| Crystal | Space group | System | Theory | Remark | Result |
|---|---|---|---|---|---|
| NbAsBr | - | sheet | PBE | doubtful | WF 3.99 eV |
| ordered MoS1.5Se0.5 | P21/m | ε_biax = +1.2% in the (001) plane | GFN1-xTB (tight binding) | doubtful: it relaxed to a cell whose proportions differ from the given one's by over 8% | mean atomic volume 18.9 Å^3/atom |